Ta$_4$Rh$_3$Au (I4/mmm, No. 139); DFT-HSE06; longitudinal speed of sound in a polycrystal 4.840 km/s; transverse speed of sound in a polycrystal 2.425 km/s; elastic Debye temperature 322.5 K
ordered Ta$_{0.5}$Nb$_{0.5}$Al$_2$ (F$\bar{4}$3m, No. 216); PET-MAD-S 1.6 (machine-learned potential); longitudinal speed of sound in a polycrystal 6.546 km/s; transverse speed of sound in a polycrystal 3.929 km/s; elastic Debye temperature 518.9 K
ordered K$_{0.5}$Rb$_{0.5}$HI$_2$ (I422, No. 97); DFT (LDA); longitudinal speed of sound in a polycrystal 2.381 km/s; transverse speed of sound in a polycrystal 1.253 km/s; elastic Debye temperature 131.2 K
MgBe$_3$P$_2$N$_6$ (P1, No. 1); DFT-PBEsol; longitudinal speed of sound in a polycrystal 11.08 km/s; transverse speed of sound in a polycrystal 6.645 km/s; elastic Debye temperature 1072 K
Ba$_4$PoTe$_3$ (Pm$\bar{3}$m, No. 221); DFT-HSE06; longitudinal speed of sound in a polycrystal 3.129 km/s; transverse speed of sound in a polycrystal 1.793 km/s; elastic Debye temperature 167.5 K
TiV$_2$Ir (F$\bar{4}$3m, No. 216); SevenNet-0 (machine-learned potential); longitudinal speed of sound in a polycrystal 5.062 km/s; transverse speed of sound in a polycrystal 1.778 km/s; elastic Debye temperature 247.9 K
VCr$_3$ (Fm$\bar{3}$m, No. 225); PET-OMAD-S (machine-learned potential); longitudinal speed of sound in a polycrystal 6.581 km/s; transverse speed of sound in a polycrystal 3.088 km/s; elastic Debye temperature 458.8 K
BeZnCdTe$_3$ (Cc, No. 9); HISS; longitudinal speed of sound in a polycrystal 3.933 km/s; transverse speed of sound in a polycrystal 2.175 km/s; elastic Debye temperature 237.5 K
Hf2NiAg (Fm-3m); PET-OMat-S (machine-learned potential); longitudinal speed of sound in a polycrystal 3.625 km/s; transverse speed of sound in a polycrystal 1.345 km/s; elastic Debye temperature 173.7 K
SrCaAgP (F-43m); AM05; longitudinal speed of sound in a polycrystal 4.226 km/s; transverse speed of sound in a polycrystal 2.404 km/s; elastic Debye temperature 274.9 K
HfTiTa8Mo2 (P-1); DFT-r2SCAN; longitudinal speed of sound in a polycrystal 4.325 km/s; transverse speed of sound in a polycrystal 2.068 km/s; elastic Debye temperature 265.1 K
Sc3InO (Pmmm); DFT-PBEsol; longitudinal speed of sound in a polycrystal 5.717 km/s; transverse speed of sound in a polycrystal 3.198 km/s; elastic Debye temperature 408.2 K
Co$_2$NiSi$_3$P$_6$ (C2, No. 5); DFT-PBEsol; longitudinal speed of sound in a polycrystal 6.674 km/s; transverse speed of sound in a polycrystal 3.089 km/s; elastic Debye temperature 408.2 K
NaLaAuSb (F$\bar{4}$3m, No. 216); PET-OMat-S (machine-learned potential); longitudinal speed of sound in a polycrystal 3.080 km/s; transverse speed of sound in a polycrystal 1.558 km/s; elastic Debye temperature 173.0 K
Cs$_4$ZnAsP (R3m, No. 160); DFT-PBEsol; longitudinal speed of sound in a polycrystal 2.383 km/s; transverse speed of sound in a polycrystal 1.271 km/s; elastic Debye temperature 121.3 K
Sc$_6$BiSbPS$_3$ (C2, No. 5); DFT-PBEsol; longitudinal speed of sound in a polycrystal 5.535 km/s; transverse speed of sound in a polycrystal 3.182 km/s; elastic Debye temperature 388.6 K
BeCd$_3$Se$_2$Te$_2$ (Fmm2, No. 42); DFT-PBEsol; longitudinal speed of sound in a polycrystal 3.659 km/s; transverse speed of sound in a polycrystal 1.839 km/s; elastic Debye temperature 203.3 K
A15 Zr$_3$Sn; PET-OMAD-S (machine-learned potential); longitudinal speed of sound in a polycrystal 4.275 km/s; transverse speed of sound in a polycrystal 2.072 km/s; elastic Debye temperature 249.4 K
Y$_6$Al$_2$O (Fm$\bar{3}$m, No. 225); DFT-r2SCAN; longitudinal speed of sound in a polycrystal 5.093 km/s; transverse speed of sound in a polycrystal 2.949 km/s; elastic Debye temperature 336.4 K
Mn$_3$Ir (Pm$\bar{3}$n, No. 223); SevenNet-0 (machine-learned potential) (remark: not the ground state); longitudinal speed of sound in a polycrystal 3.452 km/s; transverse speed of sound in a polycrystal 2.154 km/s; elastic Debye temperature 298.6 K
Y6AlGaN2 (Fm-3m); HISS; longitudinal speed of sound in a polycrystal 6.255 km/s; transverse speed of sound in a polycrystal 3.875 km/s; elastic Debye temperature 458.7 K
ordered Mo$_{0.5}$W$_{2.5}$RuCN (C2, No. 5); DFT-PBEsol; longitudinal speed of sound in a polycrystal 5.841 km/s; transverse speed of sound in a polycrystal 2.970 km/s; elastic Debye temperature 434.7 K
ordered Cs$_{0.5}$Rb$_{0.5}$Al$_{0.5}$Ga$_{0.5}$S$_2$ (C2, No. 5); DFT-PBEsol; longitudinal speed of sound in a polycrystal 2.924 km/s; transverse speed of sound in a polycrystal 1.596 km/s; elastic Debye temperature 172.3 K
ordered La$_2$Se$_{1.5}$S$_{0.5}$Po (Cm, No. 8); DFT-r2SCAN; longitudinal speed of sound in a polycrystal 3.501 km/s; transverse speed of sound in a polycrystal 1.778 km/s; elastic Debye temperature 184.5 K